Ti2Mo2C3 in R3m, +1% biaxial strain in the (0001) plane by DFT (PBEsol) → ε⊥ (normal to the (0001) plane) -0.600 %
WMo3S3Se5 in P3m1, ε_biax = +0.8% in the (0001) plane by PBE+D3(BJ) → ε⊥ (normal to the (0001) plane) -0.294 %